crystal	symmetry	system	functional	remark	result
Al8PAs5Sb2	Cm	neutral Va(Al) (site 5 of 8), 32-atom cell, chemical potentials of the pure elements	LDA	doubtful: it includes the strain energy of another functional's geometry	defect formation energy 3.0 eV
Rb2NaMnO4	P21/m	S(O) (site 1 of 3), on 1 of 16 sublattice sites	HSE06	-	unit cell dimension a 6.100 Å; b lattice parameter 6.069 Å; c lattice constant 8.076 Å; mean distance between the dopant and the closest atom 2.124 Å; atomic volume change ΔΩ/Ω0 5.431 %